First-principles data

Task: estimate the G0W0 with spin-orbit coupling result for InNb3O9 (#4).
Answer: theoretical electronic band gap 4.4 eV

Q: What does DD-r2SCANH with spin-orbit coupling give for argutite (germanium dioxide)?
A: The theoretical electronic band gap is 5.1 eV.
Experimentally, it has a band gap of 4.68 eV (rutile).

Q: What does r2SCAN+rVV10 give for Fe6ZnInN2 (#12)?
A: The G is 77 GPa and the Young's modulus E is 200 GPa.

Task: estimate the HSE06, as a correction to r2SCAN+rVV10 result for the (001) face of K2MoF5 (#62) (remark: the crystal distorts in a learned potential).
Answer: IP_HSE06 4.31 eV and depth of the HSE06 conduction band edge below the vacuum level at the most stable surface -0.20 eV